Computed values

Compound  Case  Theory  Result
first intermediate in the aqueous cleavage of the Ge-N bond of GeF3-NHGe(OH)3 (a cluster model of the oxidised surface of a nitride of Ge) by OH⁻  3 further explicit waters, etchant at 1 mol/L, associative path; at this point: adduct  B3LYP-D4/C-PCM  Ge-N distance (bond to the leaving group) 1.806 Å; Ge-O distance (new bond) 1.956 Å; angle between the new bond and the bond to the leaving group 97 degrees
fourth transition state in the aqueous cleavage of the Ge-N bond of GeF3-NH2 (a cluster model of the oxidised surface of a nitride of Ge) by acid hydrolysis with H3O⁺  3 further explicit waters, etchant at 1 mol/L, associative path; at this point: Ge-N breaks and 2 H transfers  B3LYP-D4/C-PCM  Ge-N distance (bond to the leaving group) 2.884 Å; magnitude of the imaginary frequency 201 cm-1
fourth transition state in the aqueous cleavage of the Ge-N bond of GeF3-NHGe(OH)3 (a cluster model of the oxidised surface of a nitride of Ge) by HF  3 further explicit waters, etchant at 1 mol/L, associative path; at this point: Ge-F forms and H transfer  B3LYP-D4/C-PCM  Ge-N distance (bond to the leaving group) 1.978 Å; magnitude of the imaginary frequency 62 cm-1; Ge-F distance (forming bond) 2.823 Å; angle between the forming bond and the bond to the leaving group 69 degrees
first intermediate in the aqueous cleavage of the Ge-N bond of GeF3-NH2 (a cluster model of the oxidised surface of a nitride of Ge) by water  3 further explicit waters, in pure water, associative path; at this point: adduct  B3LYP-D4/C-PCM  Ge-N distance (bond to the leaving group) 1.823 Å; Ge-O distance (new bond) 1.976 Å; angle between the new bond and the bond to the leaving group 90 degrees